Computed values

reaction H2* → 2 H* on Si-terminated Mo3Si(110) precovered with 17.7 H per nm², 1.35 nm² surface supercell by RPBE//rev-vdW-DF2 (remark: the layer rearranges into a higher form than its reference, and a lower one may exist; an adsorbed state may be short-lived; the search may have missed a lower arrangement of the layer) → reverse activation barrier from the separately adsorbed products 0.33 eV
elementary step SiH₂Cl₂* → SiHCl₂* + H* on the Si-precovered (7.6 per nm²) Si-terminated IrSi(011) surface, axes b < a < c, 1.57 nm² surface supercell by RPBE//rev-vdW-DF2 (remark: a pose with a barely broken bond is lower; an adsorbed state may be short-lived) → reverse activation barrier from the separately adsorbed products 1.20 eV
the reaction H2* → 2 H* on Ru(10-15) precovered with 1.8 dmpd per nm², 1.69 nm² cell, dmpd: 2,4-dimethylpentadienyl by rev-vdW-DF2 (remark: this method missed its lab check on clean surfaces' barriers) → reverse activation barrier from the separately adsorbed products 0.76 eV
the reaction SiH2I2* → SiH2I* + I* on Si-terminated tetragonal WSi2(112) precovered with 12.9 O per nm², 1.24 nm² cell by RPBE//rev-vdW-DF2 (remark: the surface itself rearranges; may include a further rebuilding of the surface; only an estimate, as no saddle converged) → reverse activation barrier from the separately adsorbed products 1.63 eV, apparent activation energy relative to the gas-phase reactant 2.14 eV
reaction SiH3CH3* → CH3* + SiH3* on Ni/Si-terminated NiSi(111) precovered with 1.9 (EtCp) per nm², 1.54 nm² surface supercell by RPBE//rev-vdW-DF2 (remark: only an estimate, as no saddle converged) → reverse activation barrier from the separately adsorbed products 2.39 eV, apparent activation energy relative to the gas-phase reactant 1.51 eV
surface reaction CH₃OH_ads → CH₃_ads + OH_ads on Mo(110) with a Cl precoverage of 5.3 × 10¹⁴ atoms/cm², 1.12 nm² surface supercell by RPBE//rev-vdW-DF2 (remark: the layer rearranges into a higher form than its reference, and a lower one may exist; a structure isn't fully relaxed; a lower path, on which other bonds change too, may exist) → reverse activation barrier from the separately adsorbed products 2.27 eV
Cl loss from SiHCl₃* to form SiHCl₂* and Cl* on the Si-terminated (111) facet of C54-type TiSi₂ already bearing 5.9 I adatoms per nm², 1.36 nm² surface supercell by RPBE//rev-vdW-DF2 (remark: the surface itself rearranges; an adsorbed state may be short-lived; the layer has a lower arrangement that the search missed; only an estimate, as no saddle converged) → reverse activation barrier from the separately adsorbed products 1.35 eV
H₂O₂* → 2 OH* on O-precovered Ir(111) (9.7 O/nm²), 1.03 nm² surface supercell by RPBE//rev-vdW-DF2 (remark: the layer rearranges into a higher form than its reference, and a lower one may exist; a structure isn't fully relaxed; the search may have missed a lower arrangement of the layer) → reverse activation barrier from the separately adsorbed products 1.80 eV
reaction Si₃H₈* → SiH₃SiH₂* + SiH₃* on Si-terminated NbSi₂(10-12) precovered with 7.8 CH₃ per nm², 1.53 nm² surface supercell by r²SCAN+rVV10//rev-vdW-DF2 (remark: the same calculation in rev-vdW-DF2 missed its lab check on clean surfaces' barriers; the surface itself rearranges; the layer rearranges into a higher form than its reference, and a lower one may exist; the saddle has no imaginary mode on a rigid slab; may include a further rebuilding of the surface; further bonds break past the saddle) → reverse activation barrier from the separately adsorbed products 1.70 eV
H₂O₂* → 2 OH* on Cl-precovered Rh(111) (6.0 Cl/nm²), 1.01 nm² surface supercell by RPBE//rev-vdW-DF2 (remark: the saddle has no imaginary mode on a rigid slab; the saddle is mainly another motion than the bond's breaking) → reverse activation barrier from the separately adsorbed products 2.08 eV